At the r²SCAN+rVV10 level, the reaction La-O + H2O → La-OH + H-O of one molecule with one La-O bond in amorphous La2Hf2O7 (at one 2.42 Å bond picked for a low transition state, with the attacked La bonded to 6 O, and the leaving O to 1 Hf and 2 La at angles of 104° and 131° to the bond, with the molecule beside it, before it reacts) (remark: a learned potential made the glass; other bonds change too) shows an attacked-La Bader charge of 2.19 e, an atoms-in-molecules (AIM) net charge of the leaving oxygen of -1.32 e, an atoms-in-molecules (AIM) net charge of the molecule's oxygen of -1.36 e and a Bader charge of the transferred hydrogen of 0.65 e.